With optB88-vdW//rev-vdW-DF2, we obtain for the ring-opening step cyclo[C(CH3)(O)CHCHCHCH]* -> CH3C(O)CHCHCHCH* on the Ru(0001) surface (remark: not checked against measurements) a reaction energy (each species adsorbed separately) of -0.47 eV.
With r2SCAN+rVV10//rev-vdW-DF2, we obtain for the elementary step Al(CH3)3* + NiCl2* → Al(CH3)3Cl* + NiCl* on Al/Ni-terminated NiAl(110) (remark: this method puts whole depositions too far uphill) a reaction energy (each species adsorbed separately) of 0.51 eV.
Calculations on the reaction O-H* + HfCpCl3 → O-Hf(C5H5)Cl2* + HCl (HfCpCl3 = trichloro(cyclopentadienyl)hafnium) at a full inhibitor layer of (dimethylamino)trimethylsilane (bound by SiMe3(NMe2) + H* → SiC3H9* + C2H7N; 2.5 per nm²) on amorphous HfO2 with 6.7 OH per 100 Å² of surface (1.19 nm² cell) with r2SCAN+rVV10 (remark: not checked against measurements; one patch of a glass that a learned potential made) yield a reaction energy (from the separated reactants to the separated products) of 0.13 eV.
With optB88-vdW//rev-vdW-DF2, we obtain for the dissociation of adsorbed CHNC(CH3)NCH into adsorbed CHNC(CH3)NC and H on the Al/Co-terminated CoAl(110) surface (remark: not checked against measurements) a reaction energy (each species adsorbed separately) of -0.45 eV.
Calculations on the reaction Hf(NMe2)4 → Hf(NMe2)3* + NMe2* (dissociative adsorption) on bare rutile TiO2(110) (1.15 nm² cell) with r2SCAN+rVV10 (remark: not checked against measurements; sensitive to the slab's thickness) yield a reaction energy (from the separated reactants to the product) of -3.11 eV and a reaction energy (from the separated reactants to the product, at the best site found) of -4.23 eV.
With rev-vdW-DF2, we obtain for the reaction SiCl2N(CH3)2* → N(CH3)2* + SiCl2* on Ni/Si-terminated NiSi(111) (remark: not checked against measurements) a reaction energy (each species adsorbed separately) of 0.08 eV.
With r2SCAN+rVV10//rev-vdW-DF2, we obtain for EtCp–SiH3 bond cleavage in adsorbed cyclo[C(CH2CH3)(SiH3)CHCHCHCH] on Si-terminated NiSi2(111) (both fragments adsorbed) (remark: not checked against measurements) a reaction energy (each species adsorbed separately) of -0.97 eV.
With rev-vdW-DF2, we obtain for *CHCHC(O)CHCHC + *O → *CCHCHC(O)CHC + *OH on Mo(110) (remark: not checked against measurements) a reaction energy (each species adsorbed separately) of 0.90 eV.
Calculations on the reaction O-H* + HfCl4 → O-HfCl3* + HCl on OH-terminated wurtzite ZnO(0001) with a bridging hydroxyl density of 5.6 nm⁻² (1.08 nm² cell) with rev-vdW-DF2//r2SCAN+rVV10 (remark: not checked against measurements; other bonds change too; the polar slab has an unscreened field) yield a reaction energy (from the separated reactants to the adsorbed products) of -2.63 eV, a reaction energy (from the separated reactants to the separated products) of -1.91 eV and a desorption energy of the gaseous product of 0.72 eV.
Calculations on the reaction O-H* + MoF6 → O-MoF5* + HF on OH-passivated 4H-SiC(0001) (one Si–OH bond per topmost Si) (0.98 nm² cell) with rev-vdW-DF2//r2SCAN+rVV10 (remark: not checked against measurements; on the hexagonally stacked one of this polytype's two terraces) yield a reaction energy (from the separated reactants to the adsorbed products) of -0.25 eV, a reaction energy (from the separated reactants to the separated products) of 0.14 eV and a desorption energy of the gaseous product of 0.39 eV.
With optB88-vdW//r2SCAN+rVV10, we obtain for the reaction SiMe(NMe2)3 → C7H20N3Si* + H* (by C-H scission, with the H going to the surface's N; SiMe(NMe2)3 = tris(dimethylamino)(methyl)silane) on clean TiN(100) (1.16 nm² cell) (remark: not checked against measurements) a reaction energy (from the separated reactants to the adsorbed products) of -0.27 eV.
Calculations on the reaction N-H* + HfCpCl3 → N-Hf(C5H5)Cl2* + HCl (HfCpCl3 = trichloro(cyclopentadienyl)hafnium) on AlN(0001), with NH2 on three in four of the top Al atoms and NH3 on the rest (1.00 nm² cell) with rev-vdW-DF2//r2SCAN+rVV10 (remark: not checked against measurements; the adsorbed by-product has given its proton to another atom; the polar slab has an unscreened field) yield a reaction energy (from the separated reactants to the adsorbed products) of 0.19 eV and a desorption energy of the gaseous product of 0.12 eV.
Calculations on the reaction RuO4 → RuO3* + O* (with further changes of bonds, opening one of the surface's Si-N bonds) on amorphous Si3N4 bearing 4.3 fluorine atoms and 4.3 NH groups per square nanometer (1.16 nm² cell) with optB88-vdW//r2SCAN+rVV10 (remark: not checked against measurements; its edge-sharing tetrahedra may be unusually reactive; one patch of a glass that a learned potential made; the slab has a lower form) yield a reaction energy (from the separated reactants to the adsorbed products) of -1.16 eV.
Calculations on the reaction Si-H + H2 → Si-H + H2 of one molecule with one Si-H bond in amorphous SiC:H dielectric whose H atomic fraction is 42% (represented by Si40C44H60) (lowest found in a search over such bonds) with r2SCAN+rVV10 (remark: this method missed its lab check on reaction energies; the glass is a bond-switching model; an exchange, so it measures only a rearrangement of the glass) yield a reaction energy (from the free gas and the empty glass, with the by-product removed to the gas, negative if favourable) of 0.00 eV.
Calculations on the reaction SiIN(C(CH3)(NCH3))(CH3)* → Me-amd* + SiI* on Ru/Si-terminated CsCl-type RuSi(110) (Me-amd: N,N'-dimethylacetamidinate) with optB88-vdW//rev-vdW-DF2 (remark: not checked against measurements) yield a reaction energy (each species adsorbed separately) of 0.49 eV.
With RPBE//rev-vdW-DF2, we obtain for CN_ads → C_ads + N_ads on Rh(111) (C precoverage = 4.0 nm⁻²) (1.01 nm² cell) (remark: not checked against measurements; the layer rearranges into a higher form than its reference, and a lower one may exist) a reaction energy (each species adsorbed separately) of 0.33 eV.
With HSE06-D3(BJ)//r2SCAN+rVV10, we obtain for the reaction Cl* + H* → HCl(g) (recombinative desorption) at the two atoms of one dimer (Ge-Cl and Ge-H) on otherwise Cl-passivated Si(001)-2×1 surface (2.36 nm² cell) (remark: not checked against measurements) a reaction energy (to the separated products) of 2.07 eV, a reaction energy (to the adsorbed products, before desorption) of 1.60 eV and a desorption energy of the gaseous product of 0.48 eV.
With r2SCAN+rVV10//rev-vdW-DF2, we obtain for the cleavage of the N,N'-dimethylacetamidinate ligand from AlH(Me-amd) adsorbed on Cu(111) (both fragments remaining adsorbed) (Me-amd: N,N'-dimethylacetamidinate) (remark: this method puts whole depositions too far uphill) a reaction energy (each species adsorbed separately) of 1.11 eV.
Calculations on the reaction Sn (second layer) + Si (top layer) → Sn (top layer) + Si (second layer) (direct exchange between the top two layers; the two bonded atoms swap places directly, with no adatom or vacancy to help) on Cl-terminated Si(001)-(2×1) (2.36 nm² cell) with HSE06-D3(BJ)//r2SCAN+rVV10 (remark: not checked against measurements) yield a reaction energy of 0.03 eV.
With RPBE//r2SCAN+rVV10, we obtain for the etch step (*Si)2(*SiCl)Si• + XeF2(g) → (*Si)2(*SiCl)SiF + XeF(g) (the dangling bond taking F from XeF2) on Si(100)-(2×1), with one Cl on each dimer atom (1.18 nm² cell) (remark: not checked against measurements) a reaction energy (from the separated reactants to the separated products) of -2.91 eV, a reaction energy (from the separated reactants to the adsorbed products, before desorption) of -2.85 eV and a desorption energy of the gaseous product of -0.06 eV.
With RPBE//rev-vdW-DF2, we obtain for the formation of Ir(CH3CH(CH2)CH3)F5* and Al(CH3CH(CH2)CH3)2F* from IrF5* and Al(CH3CH(CH2)CH3)3F* on the Al/Ir-terminated IrAl(110) slab (remark: this method puts whole depositions too far uphill; a bond is so stretched that an adsorbate may be little more than its pieces) a reaction energy (each species adsorbed separately) of -0.62 eV.
Calculations on *CHCCHCHC → *CCHCHC + *CH on the Si-terminated (10-12) facet of NbSi2 with r2SCAN+rVV10//rev-vdW-DF2 (remark: not checked against measurements) yield a reaction energy (each species adsorbed separately) of -0.54 eV.
Calculations on the reaction IrO(Me-amd)* → IrO* + Me-amd* on Ir(111) (Me-amd: N,N'-dimethylacetamidinate) with RPBE//rev-vdW-DF2 (remark: this method puts whole depositions too far uphill) yield a reaction energy (each species adsorbed separately) of -0.65 eV.
Calculations on the reaction Al(CH3)2BrCl* + TaBr4* → Ta(CH3)Br4* + Al(CH3)BrCl* on Al-terminated Al3Ta(110) with RPBE//rev-vdW-DF2 (remark: this method puts whole depositions too far uphill) yield a reaction energy (each species adsorbed separately) of 0.71 eV.
With optB88-vdW//r2SCAN+rVV10, we obtain for the reaction MoOF4 → MoF4* + O* at a full inhibitor layer of (dimethylamino)trimethylsilane (bound by SiMe3(NMe2) → SiC5H14N* + ½ H2; 2.0 per nm²), less one molecule per cell, on W (110), bare (1.48 nm² cell) (remark: not checked against measurements) a reaction energy (from the separated reactants to the adsorbed products) of -4.83 eV.
Calculations on the reaction IrF6* + H* → IrF5* + HF* on Si-terminated IrSi(011) (axes b < a < c) with r2SCAN+rVV10//rev-vdW-DF2 (remark: this method puts whole depositions too far uphill) yield a reaction energy (each species adsorbed separately) of -0.94 eV.
Calculations on the reaction SiHCH3* → CH3* + SiH* on Si-terminated PtSi(011) (axes b < a < c) with r2SCAN+rVV10//rev-vdW-DF2 (remark: not checked against measurements) yield a reaction energy (each species adsorbed separately) of -0.50 eV.
With r2SCAN+rVV10//rev-vdW-DF2, we obtain for the reaction SiI2N(C(CH3)(NCH3))(CH3)* → Me-amd* + SiI2* on Co/Si-terminated CoSi(100) (Me-amd: N,N'-dimethylacetamidinate) (remark: not checked against measurements; the slab's lower magnetic state isn't used) a reaction energy (each species adsorbed separately) of -0.84 eV.
With rev-vdW-DF2, we obtain for the reaction CoCp(CO)2* + H* → Co(CO)2* + CpH* on Si-terminated CoSi2(111) (remark: this method puts whole depositions too far uphill) a reaction energy (each species adsorbed separately) of -1.03 eV.
Calculations on the etch step (*Ge)2GeCl2 → the surface without it + GeCl2(g) (GeCl2 leaving; once the site has reacted with 1 Cl2) on Ge(100)-(2×1), with one Cl on each dimer atom (1.28 nm² cell) with rev-vdW-DF2//r2SCAN+rVV10 (remark: r2SCAN+rVV10 missed its lab check on desorption; includes the strain of a crowded layer) yield a reaction energy (to the separated products) of 0.30 eV and a desorption energy of the gaseous product of 0.25 eV.
Calculations on the reaction CH3CCH* → CH3CC* + H* on Si-terminated Mo3Si(110) with RPBE//rev-vdW-DF2 (remark: not checked against measurements) yield a reaction energy (each species adsorbed separately) of 0.71 eV.
Calculations on the etch step (*O)3ZrF + HF(g) → (*O)2ZrF2···*OH (HF adding across the Zr-O back bond; Zr in place of the reacting Si atom) on α-cristobalite SiO2(101) at a single-silanol coverage of 4.9 groups/nm² (1.63 nm² cell) with HSE06-D3(BJ)//r2SCAN+rVV10 (remark: not checked against measurements) yield a reaction energy (from the separated reactants to the product) of -0.78 eV and a reaction energy (from the separated reactants to the product, at the best site found) of -1.24 eV.